r²SCAN+rVV10 run on cluster of 5 Pt atoms on a WSe₂ monolayer, most stable 3D or vertical isomer finished: shortest Pt-Pt bond length in the cluster = 2.53 Å, min. distance to a surface selenium atom = 2.34 Å, Bader charge transfer from the cluster to the support (positive when the cluster loses electrons) = -0.33 e, net Hirshfeld spin moment of the cluster = 1.8 μ_B, E_adh, frozen free-cluster reference (positive = bound) = 4.49 eV
r²SCAN+rVV10 run on cluster of 3 Pt atoms on a MoS₂ monolayer, most stable 3D or vertical isomer finished: shortest Pt-Pt bond length in the cluster = 2.44 Å, min. distance to a surface sulfur atom = 2.21 Å, Bader charge transfer from the cluster to the support (positive when the cluster loses electrons) = 0.05 e, net Hirshfeld spin moment of the cluster = 0.0 μ_B, E_adh, frozen free-cluster reference (positive = bound) = 3.52 eV
r²SCAN+rVV10 run on cluster of 5 platinum atoms on the ruthenium (0001) surface with a quarter monolayer of oxygen ordered (2×2) in hcp hollow sites, most stable 3D or vertical isomer (remark: the slab's magnetism may be an artefact) finished: shortest Pt-Pt bond length in the cluster = 2.56 Å, min. distance to a surface ruthenium atom = 2.54 Å, Bader charge transfer from the cluster to the support (positive when the cluster loses electrons) = -0.72 e, net Hirshfeld spin moment of the cluster = 0.0 μ_B, E_adh, frozen free-cluster reference (positive = bound) = 11.93 eV
r²SCAN+rVV10 run on 5-atom Pt cluster on the Al(111) surface, most stable flat-lying geometry finished: shortest Pt-Pt bond length in the cluster = 2.71 Å, min. distance to a surface aluminum atom = 2.34 Å, net Hirshfeld spin moment of the cluster = 0.0 μ_B, E_adh, frozen free-cluster reference (positive = bound) = 21.69 eV